Calculations on a neutral Ga vacancy (site 2 of 2) in GaAl2N3 [Cm] (36-atom cell) with PBE yield a mean radial displacement of the defect's first coordination shell (positive outward) of 0.160 Å and a maximum change in position of a host atom of 0.190 Å.

With r2SCAN, we obtain for a neutral vacancy on the O sublattice (VO) (next to 2 Ge and 1 Ti) in TiGeO4 [P-421m] (24 atoms per supercell) a mean radial displacement of the defect's first coordination shell (positive outward) of -0.023 Å and a maximum change in position of a host atom of 0.336 Å.

With PBEsol, we obtain for a neutral vacancy on the Si sublattice (VSi) (site 1 of 3) in SiGe [P3m1] (biaxially strained by +1.5% in the (0001) plane ({111} in cubic notation), cell of 24 atoms) a mean radial displacement of the defect's first coordination shell (positive outward) of -0.137 Å and a maximum change in position of a host atom of 0.434 Å.

With r2SCAN, we obtain for a neutral vacancy on the Ta sublattice (VTa) in hafnium tantalum carbide (HfTa3C4) [Pm-3m] (32 atoms per supercell) a mean radial displacement of the defect's first coordination shell (positive outward) of 0.067 Å and a maximum change in position of a host atom of 0.088 Å.

Calculations on a neutral vacancy on the F sublattice (VF) (site 1 of 3) in magnesium zinc fluoride (MgZn3F8) [Immm] (36 atoms per supercell) with r2SCAN yield a mean radial displacement of the defect's first coordination shell (positive outward) of -0.073 Å and a maximum change in position of a host atom of 0.187 Å.

Calculations on a neutral vacancy on the Si sublattice (VSi) in sinoite (disilicon dinitride oxide) (30 atoms per supercell) with r2SCAN yield a mean radial displacement of the defect's first coordination shell (positive outward) of 0.139 Å and a maximum change in position of a host atom of 0.367 Å.

With PBE, we obtain for a neutral vacancy on the Ge sublattice (VGe) (site 3 of 5) in Ge5Si3 [P3m1] (32 atoms per supercell) a mean radial displacement of the defect's first coordination shell (positive outward) of -0.170 Å and a maximum change in position of a host atom of 0.385 Å.

With PBE+D3(BJ), we obtain for a neutral vacancy on the Te sublattice (VTe) in Mo2Se3Te [P3m1] (24 atoms per supercell) a mean radial displacement of the defect's first coordination shell (positive outward) of -0.077 Å and a maximum change in position of a host atom of 0.101 Å.

With r2SCAN+D3(BJ), we obtain for a neutral Te antisite on the Se site (TeSe) (site 1 of 2) in W2SSe2Te [P3m1] (24 atoms per supercell) a mean radial displacement of the defect's first coordination shell (positive outward) of 0.047 Å and a maximum change in position of a host atom of 0.049 Å.

Calculations on a neutral Si antisite on the Ge site (SiGe) (site 5 of 7) in Ge7Si [Pmn21] (32 atoms per supercell) with PBEsol yield a mean radial displacement of the defect's first coordination shell (positive outward) of -0.036 Å and a maximum change in position of a host atom of 0.045 Å.

Calculations on a neutral vacancy on the Ge sublattice (VGe) (14-fold site) in tungsten germanide (W2Ge3) [I4/mmm] (25 atoms per supercell) with PBEsol yield a mean radial displacement of the defect's first coordination shell (positive outward) of -0.019 Å and a maximum change in position of a host atom of 0.215 Å.

With PBE, we obtain for a neutral Si vacancy in NbSi2 [P3212] (27-atom cell) a mean radial displacement of the defect's first coordination shell (positive outward) of -0.025 Å and a maximum change in position of a host atom of 0.096 Å.

Calculations on a neutral vacancy on the Mg sublattice (VMg) (site 2 of 2) in magnesium zinc oxide (Mg4ZnO5) [R-3m] (40 atoms per supercell) with PBE yield a mean radial displacement of the defect's first coordination shell (positive outward) of 0.132 Å and a maximum change in position of a host atom of 0.164 Å.

With PBEsol, we obtain for a neutral Sb antisite on the Al site (SbAl) (next to 1 As and 3 Sb) in Al2AsSb [P3m1] (36 atoms per supercell) a mean radial displacement of the defect's first coordination shell (positive outward) of 0.253 Å and a maximum change in position of a host atom of 0.342 Å.

With PBEsol, we obtain for a neutral vacancy on the N sublattice (VN) (site 4 of 5) in tantalum tungsten molybdenum nitride (Ta2W2MoN5) [P3m1] (40 atoms per supercell) a mean radial displacement of the defect's first coordination shell (positive outward) of -0.009 Å and a maximum change in position of a host atom of 0.117 Å.

Calculations on a neutral vacancy on the Te sublattice (VTe) in In4TeSeS2 [P3m1] (-1.5% biaxial strain in the (0001) plane of the ordered structure, 32-atom supercell) with PBE+D3(BJ) yield a mean radial displacement of the defect's first coordination shell (positive outward) of -0.344 Å and a maximum change in position of a host atom of 0.361 Å.

With PBE, we obtain for a neutral vacancy on the Cr sublattice (VCr) in cubic perovskite strontium chromite (40 atoms per supercell) a mean radial displacement of the defect's first coordination shell (positive outward) of 0.229 Å and a maximum change in position of a host atom of 0.314 Å.

With r2SCAN, we obtain for a neutral P-on-As antisite (site 2 of 2) in Ga5PAs4 [Cm] (30-atom cell) a mean radial displacement of the defect's first coordination shell (positive outward) of -0.063 Å and a maximum change in position of a host atom of 0.066 Å.

Calculations on a neutral vacancy on the N sublattice (VN) (site 1 of 2) in ditantalum nitride [P-31m] (27 atoms per supercell) with PBEsol yield a mean radial displacement of the defect's first coordination shell (positive outward) of -0.004 Å and a maximum change in position of a host atom of 0.019 Å.

Calculations on a neutral I vacancy in NaAg2Br2I [P3m1] (24-atom cell) with PBEsol yield a mean radial displacement of the defect's first coordination shell (positive outward) of -0.465 Å and a maximum change in position of a host atom of 0.939 Å.

Calculations on a neutral vacancy on the As sublattice (VAs) in Al2Ga2P3As [Amm2] (32 atoms per supercell) with PBEsol yield a mean radial displacement of the defect's first coordination shell (positive outward) of -0.293 Å and a maximum change in position of a host atom of 0.304 Å.

Calculations on a neutral vacancy on the Pd sublattice (VPd) (site 1 of 2) in PdSeS [P21/c] (24 atoms per supercell) with rVV10 yield a mean radial displacement of the defect's first coordination shell (positive outward) of 0.042 Å and a maximum change in position of a host atom of 0.270 Å.

Calculations on a neutral vacancy on the Ba sublattice (VBa) in barium zirconium titanium oxide (Ba2ZrTiO6) [Fm-3m] (40 atoms per supercell) with r2SCAN yield a mean radial displacement of the defect's first coordination shell (positive outward) of 0.070 Å and a maximum change in position of a host atom of 0.073 Å.

Calculations on a neutral vacancy on the Al sublattice (VAl) in AgCuAl intermetallic [Imm2] (27 atoms per supercell) with PBEsol yield a mean radial displacement of the defect's first coordination shell (positive outward) of -0.074 Å and a maximum change in position of a host atom of 0.304 Å.